Simulation summary

formula; case; theory; remark; infrared intensity (per cell, field normal to the surface) [km/mol]
α-cristobalite SiO2(101) with 4.9 single silanols per nm²; "band of the Si-O stretch of O bonded to Hf and Si (mixed with the Hf-O stretch of O bonded to Hf and Si; one mode per cell) at the reacting site before the step Hf-O-H* + AlMe3 → Hf-O-AlMe2* + CH4 (earlier: HfCl4 binds at O-H and loses Cl as HCl, then H2O replaces the grafted group's Cl with OH, releasing HCl (three times)), 1.6 nm² cell"; r²SCAN+rVV10; not checked against measurements; 430